We ran HSEsol on HgZnSi2As4 (P222_1, #17) and found that its ΔEf is -0.2 eV atom⁻¹. When zinc titanium nitride (Pna2_1, #33) is calculated with DFT-r2SCAN, the average volume per atom is 12 Å^3/atom. We ran DFT-r2SCAN on a (111)-oriented HfMnCo4Al2 surface (P4/mmm, #123) and found that its WF is 4.2 eV. We ran DFT-r2SCAN on Pt3AlO6 (R3m, #160) and found that its average volume per atom is 12 Å^3/atom.